Computed values

## RhIr2In4Ga (space group P-4n2)
DFT-PBEsol results
formation energy: -0.2 eV per atom

## Ag2MgGeTe4 (space group I-4)
perturbation theory (r²SCAN) results
electronic permittivity, as AMSET was given it: 9.9

## Cu2GaBS4 (space group Pna2_1)
DFT-r2SCAN results
shear modulus: 51 GPa
Young's modulus: 130 GPa

## wurtsalt ZnZrN2
r²SCAN, quasi-harmonic to first order results
mean linear thermal expansion at 300 K by r2SCAN: 8.1 10⁻⁶/K
mean linear thermal expansion from 300 to 1000 K by r2SCAN: 9.4 10⁻⁶/K
mean Grüneisen parameter at 300 K by r2SCAN: 1.74
thermal pressure coefficient at 300 K by r2SCAN: 4.57 MPa/K

## Bi2WO6 (space group Aea2)
DFT-HSE06 results
calculated band gap: 3.5 eV

## CdIn2SnN4 (space group Pmn2_1)
r²SCAN+rVV10 results
net magnetic moment: 0.0 μB per atom

## LaIrSi3(100) slab (space group I4mm)
DFT-r2SCAN results
surface energy: 1.3 J/m²

## Nb5Si3 (space group I4/mcm)
DFT-r2SCAN results
density: 7.13 g/cm³
energy above competing phases: 45 meV/atom
cohesive energy: 6.45 eV/atom
states at Fermi level: 0.47 per eV per atom
experiment: density 7.16 g/cm³

## Zr4Al3C6 (space group P6_3/mmc)
r²SCAN, with independent particles results
film's extinction coefficient k at 248 nm: 1.70
film's refractive index n at 248 nm: 2.72

## Y2S3 (yttrium sulfide) (space group P6_3/m)
DFT-HSE06 results
calculated band gap: 2.7 eV
experiment: Y2S3 (monoclinic, P21/m): band gap 2.58 eV

## RbKCdSn(010) slab (space group Pmmn)
DFT-r2SCAN results
surface energy: 0.2 J/m²

## GeB2Te (space group I-42d), temperature: 300
DFT-HSE06 results
lattice thermal conductivity along c at 300 K by the Boltzmann equation in HSE06: 88.43 W/(m K)